Formula	Space group	System	Method	Remark	Result
BaGeO₅Zr	C2/c	Bi_Ge, on 1 of 4 sublattice sites	DFT-PBEsol	-	cell spin magnetic moment 1 Bohr magnetons; maximum local spin moment 0.213 Bohr magnetons
Ba₃MgNbO₉Ta	P3m1	neutral V_Ba (site 2 of 3), supercell size: 30 atoms	DFT (r2SCAN)	-	cell spin magnetic moment 2 Bohr magnetons; maximum local spin moment 0.331 Bohr magnetons
ordered GaP₀.₂₅As₀.₇₅	P3m1	neutral V_As (site 2 of 6), supercell size: 48 atoms	hybrid DFT (HSE06)	doubtful	cell spin magnetic moment 1 Bohr magnetons; maximum local spin moment 0.125 Bohr magnetons
CrMn₄Se₈	R-3m	Ge_Mn (site 1 of 2), on 1 of 8 sublattice sites	hybrid DFT (HSE06)	-	cell spin magnetic moment 31 Bohr magnetons; maximum local spin moment 4.474 Bohr magnetons
Mn₃Nb₆O₁₁	P-3m1	neutral V_Mn (6-fold site), supercell size: 40 atoms	r2SCAN+rVV10	not the ground state	cell spin magnetic moment 23 Bohr magnetons; maximum local spin moment 4.340 Bohr magnetons
CaTi2O4-type magnesium chromite	-	S_O (next to 3 Cr and 2 Mg), on 1 of 24 sublattice sites	r2SCAN+rVV10	not the ground state	cell spin magnetic moment 36 Bohr magnetons; maximum local spin moment 2.573 Bohr magnetons
ordered MoS₁.₅Te₀.₅	Pmm2	Fe_Mo (site 4 of 4), on 1 of 8 sublattice sites	HLE17	doubtful: the moment doesn't fit the electron count, so bands are partly filled on this k-mesh	cell spin magnetic moment 2.292 Bohr magnetons; maximum local spin moment 2.831 Bohr magnetons
Ca₃S₄Sb₂Te₂	R-3m	As_S (next to 3 Ca and 3 Sb), on 1 of 16 sublattice sites	rVV10	-	cell spin magnetic moment 0.925 Bohr magnetons; maximum local spin moment 0.172 Bohr magnetons
ordered Ge₃.₅Si₃.₅C	Cm	neutral Hᵢ, supercell size: 32 atoms	SCAN+rVV10	doubtful: the moment doesn't fit the electron count, so bands are partly filled on this k-mesh	cell spin magnetic moment 0.581 Bohr magnetons; maximum local spin moment 0.169 Bohr magnetons
Mo2V2S3Se5	Pm	Bi substituting for V (site 2 of 2), 1 in 4	rVV10	doubtful	cell spin magnetic moment 0.171 Bohr magnetons
Cu2ZnGeTe4	I-4	Co substituting for Cu (site 2 of 2), 1 in 10	r2SCAN+rVV10	doubtful: the moment doesn't fit the electron count, so bands are partly filled on this k-mesh	cell spin magnetic moment 2.121 Bohr magnetons; maximum local spin moment 2.044 Bohr magnetons
S₂Se₄Sn₂Ti	P-3m1	P_Se (next to 3 Ti), on 1 of 16 sublattice sites	TASK	doubtful: the moment doesn't fit the electron count, so bands are partly filled on this k-mesh	cell spin magnetic moment 0.556 Bohr magnetons; maximum local spin moment 0.082 Bohr magnetons
AuBa₂N	R-3m	Ge_N, on 1 of 13 sublattice sites	B1WC	-	cell spin magnetic moment 1 Bohr magnetons; maximum local spin moment 0.233 Bohr magnetons
InGaAl2N4	Amm2	neutral In vacancy, 32-atom cell	rSCAN	-	cell spin magnetic moment 3 Bohr magnetons; maximum local spin moment 0.540 Bohr magnetons
AlCoIrTa	R3m	Zn_Al, on 1 of 8 sublattice sites	DFT-PBEsol	doubtful: the moment doesn't fit the electron count, so bands are partly filled on this k-mesh	cell spin magnetic moment 0.700 Bohr magnetons; maximum local spin moment 1.280 Bohr magnetons
BaF₆SnV	P1	neutral Snᵢ, supercell size: 27 atoms	DFT-PBEsol	-	cell spin magnetic moment 9 Bohr magnetons; maximum local spin moment 2.104 Bohr magnetons
FeLa₂LiO₆	R-3	neutral Oᵢ, supercell size: 40 atoms	DFT-PBEsol	not the ground state	cell spin magnetic moment 12 Bohr magnetons; maximum local spin moment 2.215 Bohr magnetons
ordered In₀.₈Ga₀.₂N	R3m	neutral Fᵢ, supercell size: 30 atoms	rVV10	-	cell spin magnetic moment 1 Bohr magnetons; maximum local spin moment 0.541 Bohr magnetons
BaGa₄O₇	C2/c	N_O (site 3 of 4), on 1 of 14 sublattice sites	DFT-PBEsol	-	cell spin magnetic moment 1 Bohr magnetons; maximum local spin moment 0.654 Bohr magnetons
Zn5S2Se3	Cm	Ga substituting for Zn (site 3 of 3), 1 in 15	DFT (r2SCAN)	doubtful: the moment doesn't fit the electron count, so bands are partly filled on this k-mesh	cell spin magnetic moment 0.889 Bohr magnetons; maximum local spin moment 0.227 Bohr magnetons
ordered In₀.₂Al₀.₈P₀.₈Sb₀.₂	R3m	neutral V_P (site 4 of 4), supercell size: 40 atoms	DFT (r2SCAN)	doubtful: the moment doesn't fit the electron count, so bands are partly filled on this k-mesh	cell spin magnetic moment 0.778 Bohr magnetons; maximum local spin moment 0.085 Bohr magnetons
NaH₃N₂C₂O₃	P2₁/m	P_O (site 1 of 3), on 1 of 12 sublattice sites	DFT-PBEsol	-	cell spin magnetic moment 1 Bohr magnetons; maximum local spin moment 0.240 Bohr magnetons
molybdenum(IV) telluride	P-6m2	neutral Mo_Te (site 2 of 4), supercell size: 48 atoms	r2SCAN+rVV10	doubtful	cell spin magnetic moment 0.125 Bohr magnetons; maximum local spin moment 0.070 Bohr magnetons
CaF₈HfLi₂	I-4	Se_F (next to 1 Hf and 1 Li), on 1 of 32 sublattice sites	DFT-PBEsol	-	cell spin magnetic moment 1 Bohr magnetons; maximum local spin moment 0.514 Bohr magnetons